DFT results

1. C6 Hf1 Si4 Ta1 (space group Cm, No. 8): SG4 spectral reflectance at 589 nm 30.34 %, refractive index at 589 nm 3.372, imaginary refractive index (589 nm) 0.497, refractive index at 193 nm 2.171, imaginary refractive index (193 nm) 1.606
2. Ag7Cu (space group P4/mmm), -2% biaxial strain in the (110) plane: PBEsol D(E) averaged from about 0.2 eV below to about 0.2 eV above E$_{F}$ 0.272 states/eV per atom, E$_{strain}$ 6.668 meV per atom, ⟨σ$_{∥}$⟩ (tension positive) -3.381 GPa
3. Cu1 La2 Zn2 (space group C2/m, No. 12): PBEsol a 10.06 Å, b-axis lattice constant 4.569 Å, c-axis length 10.83 Å, D$_{calc}$ 7.071 g/cm³, mean nearest-neighbour distance 2.703 Å, lattice parameter β (conventional cell) 117.0 deg
4. GdGaO3 (space group Pm-3m): MACE-MPA-0 (machine-learned potential) enthalpy of formation -2.61 eV/atom
5. anti-CdI2-type dititanium oxide: mBEEF D(E) averaged from about 0.2 eV below to about 0.2 eV above E$_{F}$ 0.317 states/eV per atom, ⟨v$_{F}$⟩ 4.300 10⁵ m/s
6. CH$_{3}$GeNO (space group Pnma, No. 62): r2SCAN+rVV10 average electron effective mass 1.13 m_e
7. UCo5Si3 (space group P4/mmm): HSE06 net magnetic moment μ 0.75 Bohr magnetons per atom
8. Cu2 Se1 Sn1 Te2 (space group Cmc2$_{1}$, No. 36): r²SCAN D(E) averaged from about 0.4 eV below to about 0.4 eV above E$_{F}$ 0.249 states/eV per atom
9. Ag1 Ga1 S3 Zn1 (space group Cm, No. 8), +2% biaxial strain in the (001) plane: HLE17 average electron effective mass 0.25 m_e
10. BaAl2O4 (space group P6322), +2.4% biaxial strain in the (0001) plane, other dimensions held: optPBE-vdW (remark: doubtful) directionally averaged hole effective mass (harmonic mean) 2.866 m_e
11. magnesium gallium selenide (space group P$\bar{4}$2m, No. 111): PBEsol average electron effective mass 0.15 m_e
12. Mg3 S4 Se1 Sn2 (space group R3m, No. 160): r²SCAN enthalpy of formation -1.01 eV/atom
13. Mo3 Ti4 (space group Cm, No. 8), at 10 GPa: HSE06 volume per atom 15.2 A^3/atom
14. ordered InBr$_{0.8}$I$_{0.2}$ (space group C2/m, No. 12), +1.2% shear strain between [001] and [010]: r²SCAN mean nearest-neighbour distance 3.231 Å, d$_{min}$(I–first shell) 3.459 Å, maximum distance from I to its first-shell neighbors 3.510 Å
15. In4AlSb4As (space group I-4m2): MACE-MPA-0 (machine-learned potential) (remark: without LO-TO splitting) ω$_{max}$(Γ) 279 cm⁻¹
16. Cu2 Mn1 Pt1 (space group P4/mmm, No. 123), at 5 GPa: LDA μ$_{orb}$ of the most magnetic element 0.020 μB